1. Ba<sub>2</sub>CuSi<sub>2</sub>O<sub>7</sub> in P-42<sub>1</sub>m: r2SCAN+U largest atomic moment 0.68 μB, magnetisation 0.00 T, lead of parallel spins over the best other order -6 meV per magnetic atom
2. Hf<sub>4</sub>SiN<sub>3</sub> in P6<sub>3</sub>/mmc: DFT-PBEsol formation energy -1.6 eV/atom
3. B20 cobalt monosilicide: Meep, on r2SCAN+rVV10 wire-grid extinction ratio at 248 nm 44.8 dB, wire-grid transmittance at 248 nm 35 %
4. BiZr2O2 in I4/mmm, (102) surface: DFT-r2SCAN work function 3.6 eV